Computed values

With ωB97X-D3(BJ), we obtain for gaseous MnBr3 (name: manganese tribromide) a Mn-Br distance (center to ligand) of 2.280 Å, a smallest Br-Mn-Br angle of 107 degrees and a largest Br-Mn-Br angle of 146 degrees. With ωB97X-D3(BJ), we obtain for gaseous MnBr(CO)2⁻ (quartet, anion of: bromodicarbonylmanganese) (remark: a ground state's spin is unsure) a Mn-Br distance of 2.418 Å, a Mn-C distance (center to ligand) of 1.906 Å, a Br-Mn-C angle of 142 degrees and a C-Mn-C angle of 77 degrees. Calculations on gaseous MnBr2⁺ (quintet, cation of: manganese dibromide) with ωB97X-D3(BJ) yield a Mn-Br distance (center to ligand) of 2.324 Å and a Br-Mn-Br angle of 82 degrees. With ωB97X-D3(BJ), we obtain for gaseous MnBr(CO)4 (name: bromotetracarbonylmanganese) a Mn-Br distance of 2.359 Å, a shortest Mn-C distance (center to ligand) of 1.815 Å, a longest Mn-C distance (center to ligand) of 1.889 Å, a smallest Br-Mn-C angle of 87 degrees, a largest Br-Mn-C angle of 135 degrees and a smallest C-Mn-C angle of 91 degrees.